According to r²SCAN, YMg<sub>5</sub>Ag<sub>6</sub> (P2/m) has a stiffness coefficient c<sub>44</sub> of 33.5 GPa, a stiffness coefficient c<sub>55</sub> of 13.5 GPa, a stiffness coefficient c<sub>66</sub> of 40.1 GPa, a stiffness coefficient c<sub>15</sub> of -0.9 GPa, a stiffness coefficient c<sub>25</sub> of 0.8 GPa and a stiffness coefficient c<sub>35</sub> of -0.6 GPa.
According to r2SCAN+rVV10, Ba<sub>8</sub>P<sub>5</sub>Se (I-4) has a stiffness coefficient c<sub>11</sub> of 71.3 GPa, a stiffness coefficient c<sub>12</sub> of 19.3 GPa, a stiffness coefficient c<sub>13</sub> of 19.6 GPa, a stiffness coefficient c<sub>33</sub> of 72.2 GPa, a stiffness coefficient c<sub>44</sub> of 14.4 GPa and a stiffness coefficient c<sub>66</sub> of 15.1 GPa.
According to r²SCAN, CaMg11Al (C2/m) has a stiffness coefficient c<sub>46</sub> of -0.4 GPa.
At the r²SCAN level, ordered CuIn<sub>0.75</sub>Al<sub>0.25</sub>Se<sub>2</sub> (P1) shows a stiffness coefficient c<sub>24</sub> of 9.5 GPa, a stiffness coefficient c<sub>25</sub> of -0.1 GPa, a stiffness coefficient c<sub>26</sub> of 0.0 GPa, a stiffness coefficient c<sub>34</sub> of -9.9 GPa, a stiffness coefficient c<sub>35</sub> of -0.2 GPa and a stiffness coefficient c<sub>36</sub> of -0.1 GPa.
At the r²SCAN level, Rb2ZrF6 (P-3m1) shows a stiffness coefficient c<sub>11</sub> of 50.3 GPa, a stiffness coefficient c<sub>12</sub> of 20.0 GPa, a stiffness coefficient c<sub>13</sub> of 18.5 GPa, a stiffness coefficient c<sub>33</sub> of 40.3 GPa, a stiffness coefficient c<sub>44</sub> of 16.1 GPa and a stiffness coefficient c<sub>14</sub> of -1.9 GPa.
At the r²SCAN level, Y<sub>2</sub>NiIr (P2<sub>1</sub>/m) shows a stiffness coefficient c<sub>44</sub> of 43.8 GPa, a stiffness coefficient c<sub>55</sub> of 35.9 GPa, a stiffness coefficient c<sub>66</sub> of 46.2 GPa, a stiffness coefficient c<sub>15</sub> of -4.0 GPa, a stiffness coefficient c<sub>25</sub> of 4.6 GPa and a stiffness coefficient c<sub>35</sub> of 12.0 GPa.
At the r²SCAN level, InGa<sub>4</sub>Al (C2/m) (remark: elastically unstable) shows a stiffness coefficient c<sub>46</sub> of 11.5 GPa.
At the r²SCAN level, Cu<sub>3</sub>MoO<sub>3</sub>F<sub>3</sub> (R3) (remark: elastically unstable) shows a stiffness coefficient c<sub>15</sub> of 7.6 GPa.